pristine (1̄11) facet of m-ZrO₂, C atom (bonded to O and W; one of 5 alike) of intact adsorbed W(CO)6, surface coverage 0.75 nm⁻²
functional: PBEsol ΔSCF on r2SCAN+rVV10 geometries
remark: its lab check passed, but had no case like this
core-level C 1s binding energy (from the vacuum level of the adsorbate-free surface, calibrated to one measured line): 291.42 eV

amorphous HfO2 with 6.7 OH per nm², C atom (in C2H6ClSi; bonded to 3 H and Si; one of 2 alike) of reacted SiMe2Cl2 (split into C2H6ClSi (on O) and Cl (on Hf)), coverage 0.84 per nm²
functional: HSE06 ΔSCF on r2SCAN+rVV10 geometries
remark: its lab check passed, but had no case like this; one small patch, and a learned potential made the glass; other products may be lower
core-level C 1s binding energy (from the vacuum level of the adsorbate-free surface, calibrated to one measured line): 288.87 eV

bare (0001) surface of α-Al₂O₃, C atom (in CO; bonded to O, and to Al of the surface) of the adsorbed product of the step CCTBA → CO* + C11H10Co2O5* (CCTBA dissociates at its Co-C bond), surface coverage 0.73 nm⁻²
functional: PBEsol ΔSCF on r2SCAN+rVV10 geometries
remark: its lab check passed, but had no case like this; the product may have lower forms; less sure, as electrons probably drifted into a level that the hole pulls down; functionals disagree widely
core-level C 1s binding energy (from the vacuum level of the adsorbate-free surface, calibrated to one measured line): 293.22 eV

low-cristobalite SiO₂ (101) facet terminated by single silanols at 4.9/nm², C atom (in C5H5Mn; bonded to H, 2 C and Mn; one of 5 alike) of the adsorbed product of the step O-H* + MnCp2 → O-Mn(C5H5)* + CpH, surface coverage 0.61 nm⁻²
functional: PBEsol ΔSCF on r2SCAN+rVV10 geometries
remark: its lab check passed, but had no case like this; the product may have lower forms
core-level C 1s binding energy (from the vacuum level of the adsorbate-free surface, calibrated to one measured line): 289.84 eV